a single In atom adsorbed at the B step edge (triangular microfacet) of Pt(111) was studied in PBEsol, where its total-energy difference, adatom at the base of the step minus adatom on the terrace equals -0.629 eV. Within r²SCAN+rVV10, a lone aluminum adatom at an A step on Al(111) whose edge has bismuth in every second site (remark: the adatom is metastable, as it's lower once it enters or rearranges the surface; the added element's arrangement is assumed) is found to have a total-energy difference, adatom at the base of the step minus adatom on the terrace of -0.559 eV. a single Mo atom adsorbed at a close-packed step of V(110) was studied in RPBE (remark: the adatom is metastable, as it's lower once it enters or rearranges the surface), where its total-energy difference, adatom at the base of the step minus adatom on the terrace equals -0.870 eV. a single Au adatom at an A step (with a square microfacet) of Pd(111) was studied in r²SCAN+rVV10 (remark: the slab's magnetism may be an artefact), where its total-energy difference, adatom at the base of the step minus adatom on the terrace equals -0.772 eV.